Simulation summary

SrReCl6 (R-3, No. 148) by r2SCAN+rVV10 shifted to the HSE06 gap → long-wavelength limit of the optical refractive index n_∞ 1.92, high-frequency relative permittivity 3.69, refractive index at 589 nm 1.99, Δn (long-wavelength limit) 0.006, birefringence value (Δn) at λ = 589 nm 0.013, constringence 17
PaCmO4 (R-3m, No. 166) by r2SCAN shifted to the HSE06 gap → long-wavelength limit of the optical refractive index n_∞ 2.18, high-frequency relative permittivity 4.76, refractive index at 589 nm 2.23, Δn (long-wavelength limit) 0.069, birefringence value (Δn) at λ = 589 nm 0.077, constringence 31
SrMnAsF (P4/nmm, No. 129) by r2SCAN shifted to the HSE06 gap → long-wavelength limit of the optical refractive index n_∞ 2.62, high-frequency relative permittivity 6.85, refractive index at 589 nm 3.00, Δn (long-wavelength limit) 0.330, birefringence value (Δn) at λ = 589 nm 0.544, absorption threshold for vertical transitions at α = 1 μm⁻¹ 1.88 eV
CsFe2Cl6 (C2, No. 5) by r2SCAN+U+rVV10 shifted to the HSE06 gap → long-wavelength limit of the optical refractive index n_∞ 1.73, high-frequency relative permittivity 2.99, refractive index at 589 nm 1.80, Δn (long-wavelength limit) 0.035, birefringence value (Δn) at λ = 589 nm 0.075, absorption threshold for vertical transitions at α = 1 μm⁻¹ 2.60 eV
SrTeS3 (Pna21) by r2SCAN+rVV10 shifted to the HSE06 gap → long-wavelength limit of the optical refractive index n_∞ 2.64, high-frequency relative permittivity 6.98, refractive index at 589 nm 3.08, Δn (long-wavelength limit) 0.011, birefringence value (Δn) at λ = 589 nm 0.109, absorption threshold for vertical transitions at α = 1 μm⁻¹ 2.10 eV
K2CdNiF6 (Fm-3m, No. 225) by r2SCAN+U shifted to the HSE06 gap → long-wavelength limit of the optical refractive index n_∞ 1.49, high-frequency relative permittivity 2.22, refractive index at 589 nm 1.50, constringence 72, absorption threshold for vertical transitions at α = 1 μm⁻¹ 6.20 eV, computed excess of the optical onset over the energy gap 0.88 eV
Na3V(CO3)(PO4) (P21/m, No. 11) by r2SCAN+U shifted to the HSE06 gap → long-wavelength limit of the optical refractive index n_∞ 1.60, high-frequency relative permittivity 2.55, refractive index at 589 nm 1.61, Δn (long-wavelength limit) 0.083, birefringence value (Δn) at λ = 589 nm 0.089, constringence 54
Ca2CeThP4 (P2/m, No. 10) by r2SCAN+rVV10 shifted to the HSE06 gap → long-wavelength limit of the optical refractive index n_∞ 3.63, high-frequency relative permittivity 13.2, refractive index at 589 nm 3.13, Δn (long-wavelength limit) 0.331, birefringence value (Δn) at λ = 589 nm 0.109, absorption threshold for vertical transitions at α = 1 μm⁻¹ 1.12 eV
Ga2TeSeS (Cc) by r2SCAN+rVV10 shifted to the HSE06 gap → long-wavelength limit of the optical refractive index n_∞ 2.78, high-frequency relative permittivity 7.72, refractive index at 589 nm 3.09, Δn (long-wavelength limit) 0.174, birefringence value (Δn) at λ = 589 nm 0.251, absorption threshold for vertical transitions at α = 1 μm⁻¹ 1.50 eV
Ba3AsP (Cmmm) by r2SCAN+rVV10 shifted to the HSE06 gap → long-wavelength limit of the optical refractive index n_∞ 2.91, high-frequency relative permittivity 8.48, refractive index at 589 nm 3.08, Δn (long-wavelength limit) 0.195, birefringence value (Δn) at λ = 589 nm 0.230, absorption threshold for vertical transitions at α = 1 μm⁻¹ 0.70 eV
Al2SnOCl6 (P21/c, No. 14) by r2SCAN+rVV10 shifted to the HSE06 gap → long-wavelength limit of the optical refractive index n_∞ 1.78, high-frequency relative permittivity 3.16, refractive index at 589 nm 1.82, Δn (long-wavelength limit) 0.034, birefringence value (Δn) at λ = 589 nm 0.039, constringence 28
Mg5VCl12 (C2/m, No. 12) by r2SCAN+U+rVV10 shifted to the HSE06 gap → long-wavelength limit of the optical refractive index n_∞ 1.71, high-frequency relative permittivity 2.94, refractive index at 589 nm 1.73, Δn (long-wavelength limit) 0.030, birefringence value (Δn) at λ = 589 nm 0.032, constringence 54
C8H10FeN4O6S2 (P-1, No. 2) by r2SCAN+rVV10 shifted to the HSE06 gap → long-wavelength limit of the optical refractive index n_∞ 1.80, high-frequency relative permittivity 3.25, refractive index at 589 nm 1.84, Δn (long-wavelength limit) 0.400, birefringence value (Δn) at λ = 589 nm 0.438, constringence 30
Sr3GeS4 (Pmmm, No. 47) by r2SCAN+rVV10 shifted to the HSE06 gap → long-wavelength limit of the optical refractive index n_∞ 2.54, high-frequency relative permittivity 6.43, refractive index at 589 nm 2.95, Δn (long-wavelength limit) 0.298, birefringence value (Δn) at λ = 589 nm 0.946, absorption threshold for vertical transitions at α = 1 μm⁻¹ 2.35 eV
Ca(SH)I (P63mc, No. 186) by r2SCAN shifted to the HSE06 gap with spin–orbit coupling → long-wavelength limit of the optical refractive index n_∞ 1.89, high-frequency relative permittivity 3.59, refractive index at 589 nm 1.94, Δn (long-wavelength limit) 0.004, birefringence value (Δn) at λ = 589 nm 0.009, constringence 26
Y3Si2O8Cl (Pnma, No. 62) by r2SCAN shifted to the HSE06 gap → long-wavelength limit of the optical refractive index n_∞ 1.79, high-frequency relative permittivity 3.19, refractive index at 589 nm 1.81, Δn (long-wavelength limit) 0.008, birefringence value (Δn) at λ = 589 nm 0.008, constringence 59
Rb2CoAuO4 (Amm2, No. 38) by r2SCAN+U shifted to the HSE06 gap → long-wavelength limit of the optical refractive index n_∞ 1.83, high-frequency relative permittivity 3.36, refractive index at 589 nm 1.89, Δn (long-wavelength limit) 0.460, birefringence value (Δn) at λ = 589 nm 0.532, constringence 20
Ba3TiNb4O15 (P4bm) by r2SCAN shifted to the HSE06 gap → long-wavelength limit of the optical refractive index n_∞ 2.18, high-frequency relative permittivity 4.76, refractive index at 589 nm 2.25, Δn (long-wavelength limit) 0.005, birefringence value (Δn) at λ = 589 nm 0.012, constringence 23; vs observed: refractive index 2.293 (tetragonal tungsten bronze, single crystal, at 589.3 nm, along c, least-beam deviation)
Li4Mn5O10 (P-1, No. 2) by r2SCAN+U shifted to the HSE06 gap → long-wavelength limit of the optical refractive index n_∞ 2.13, high-frequency relative permittivity 4.54, refractive index at 589 nm 2.23, Δn (long-wavelength limit) 0.375, birefringence value (Δn) at λ = 589 nm 0.425, absorption threshold for vertical transitions at α = 1 μm⁻¹ 2.94 eV
Eu2TeBr2 (R-3m) by r2SCAN+rVV10 shifted to the HSE06 gap → long-wavelength limit of the optical refractive index n_∞ 2.13, high-frequency relative permittivity 4.52, refractive index at 589 nm 2.37, Δn (long-wavelength limit) 0.112, birefringence value (Δn) at λ = 589 nm 0.232, absorption threshold for vertical transitions at α = 1 μm⁻¹ 2.40 eV
MgNb2O6 (P21/c) by r2SCAN shifted to the HSE06 gap → long-wavelength limit of the optical refractive index n_∞ 2.14, high-frequency relative permittivity 4.57, refractive index at 589 nm 2.20, Δn (long-wavelength limit) 0.144, birefringence value (Δn) at λ = 589 nm 0.154, constringence 25
LiUNbO6 (P21/c, No. 14) by r2SCAN shifted to the HSE06 gap → long-wavelength limit of the optical refractive index n_∞ 2.04, high-frequency relative permittivity 4.16, refractive index at 589 nm 2.10, Δn (long-wavelength limit) 0.043, birefringence value (Δn) at λ = 589 nm 0.013, constringence 23
LaY3Cr4O12 (Pm, No. 6) by r2SCAN+U shifted to the HSE06 gap → long-wavelength limit of the optical refractive index n_∞ 2.11, high-frequency relative permittivity 4.47, refractive index at 589 nm 2.16, Δn (long-wavelength limit) 0.026, birefringence value (Δn) at λ = 589 nm 0.028, constringence 36
C24H18N4O6PdS2 (P-1) by r2SCAN+rVV10 shifted to the HSE06 gap → long-wavelength limit of the optical refractive index n_∞ 1.79, high-frequency relative permittivity 3.19, refractive index at 589 nm 1.83, Δn (long-wavelength limit) 0.198, birefringence value (Δn) at λ = 589 nm 0.220, constringence 24
CaCePa2O8 (I-4m2, No. 119) by r2SCAN shifted to the HSE06 gap → long-wavelength limit of the optical refractive index n_∞ 2.23, high-frequency relative permittivity 4.98, refractive index at 589 nm 2.31, Δn (long-wavelength limit) 0.000, birefringence value (Δn) at λ = 589 nm 0.003, constringence 20
CuMnTaO6 (P42nm, No. 102) by r2SCAN+U shifted to the HSE06 gap → long-wavelength limit of the optical refractive index n_∞ 2.82, high-frequency relative permittivity 7.96, refractive index at 589 nm 3.62, Δn (long-wavelength limit) 0.023, birefringence value (Δn) at λ = 589 nm 0.307, absorption threshold for vertical transitions at α = 1 μm⁻¹ 2.16 eV
C16H20BrN (P21, No. 4) by r2SCAN+rVV10 shifted to the HSE06 gap → long-wavelength limit of the optical refractive index n_∞ 1.74, high-frequency relative permittivity 3.02, refractive index at 589 nm 1.78, Δn (long-wavelength limit) 0.274, birefringence value (Δn) at λ = 589 nm 0.321, constringence 25
Li2CoW2O8 (P-1, No. 2) by r2SCAN+U shifted to the HSE06 gap → long-wavelength limit of the optical refractive index n_∞ 2.15, high-frequency relative permittivity 4.63, refractive index at 589 nm 2.22, Δn (long-wavelength limit) 0.129, birefringence value (Δn) at λ = 589 nm 0.148, constringence 24
IrBr2Cl (C2/m, No. 12) by r2SCAN+rVV10 shifted to the HSE06 gap → long-wavelength limit of the optical refractive index n_∞ 2.30, high-frequency relative permittivity 5.27, refractive index at 589 nm 2.42, Δn (long-wavelength limit) 0.226, birefringence value (Δn) at λ = 589 nm 0.282, constringence 12
Cs2PdBi2 (Cmcm) by r2SCAN+rVV10 shifted to the HSE06 gap → long-wavelength limit of the optical refractive index n_∞ 3.24, high-frequency relative permittivity 10.5, refractive index at 589 nm 3.15, Δn (long-wavelength limit) 0.409, birefringence value (Δn) at λ = 589 nm 0.360, absorption threshold for vertical transitions at α = 1 μm⁻¹ 1.30 eV
ordered Ba0.5Sr2.5As2 (C2/m, No. 12) by r2SCAN+rVV10 shifted to the HSE06 gap → long-wavelength limit of the optical refractive index n_∞ 2.89, high-frequency relative permittivity 8.38, refractive index at 589 nm 3.25, Δn (long-wavelength limit) 0.169, birefringence value (Δn) at λ = 589 nm 0.532, absorption threshold for vertical transitions at α = 1 μm⁻¹ 0.91 eV
TlGeI3 (Pnma, No. 62) by r2SCAN+rVV10 shifted to the HSE06 gap → long-wavelength limit of the optical refractive index n_∞ 2.71, high-frequency relative permittivity 7.37, refractive index at 589 nm 3.02, Δn (long-wavelength limit) 0.060, birefringence value (Δn) at λ = 589 nm 0.084, absorption threshold for vertical transitions at α = 1 μm⁻¹ 2.66 eV